DFT results

formula; symmetry; functional; electron band mass [m₀]
monoclinic SrCaCoN2; C2/m; r²SCAN; 1.30